Calculated properties

## KTlMnSnI6 (R3), on the lattice of TlAgMnSnI6
TASK results
largest spin moment on one atom: 4.502 μB

## Pd7Ge (Fm-3m)
r2SCAN+rVV10 results
formation energy: -0.20 eV/atom

## CoPtSi2 (P21)
LAK results
computed band gap: 0.00 eV

## zinc metagermanate (R-3)
r2SCAN meta-GGA results
volume: 10.1 Å³/atom

## PbGeSi (P-3m1), (0001) biaxial strain, ε = +2.4%
SCAN results
computed band gap: 0.00 eV

## SnMgPb3Se5 (R-3m), R-3m atomic arrangement with 33% mixed pairs
r2SCAN meta-GGA results
mean electron effective mass: 0.26 m_e

## VMgO3 (Cmcm), under biaxial strain of +2.4% in the (100) plane, other dimensions fixed
DFT-LDA results
computed band gap: 0.62 eV

## Bi3Ca8PO2 (Amm2)
MACE-MPA-0 (machine-learned potential) results
formation energy: -1.58 eV/atom

## Au2YMg (P4/mmm)
HSE06 hybrid DFT results
bulk modulus: 79 GPa

## AgMnSc2C (P4/mmm)
DFT (PBEsol) results
remark: not the ground state; doubtful
magnetocrystalline anisotropy (positive for an easy axis): -0.090 meV/atom
magnetocrystalline anisotropy per volume (positive for an easy axis): -0.940 MJ/m³

## CdCu2SiSe2Te2 (C2)
vdW-DF-cx results
computed band gap: 0.37 eV

## Cu3Pt (Pmm2)
DFT-LDA results
density of states within about 0.2 eV of the Fermi level: 0.354 states/eV per atom

## Rb2KCu3P2 (R-3m)
r2SCAN meta-GGA results
formation energy: -0.37 eV/atom

## WPtNi2Ge2 (P4mm)
r2SCAN+rVV10 results
density of states within about 0.2 eV of the Fermi level: 0.654 states/eV per atom

## PtAgCu4Co2 (Pmm2)
EAM (force field) results
volume: 12.7 Å³/atom

## Zr6Y2SO (Fm-3m)
SevenNet-0 (machine-learned potential) results
remark: without LO-TO splitting
highest zone-center phonon frequency: 373 cm-1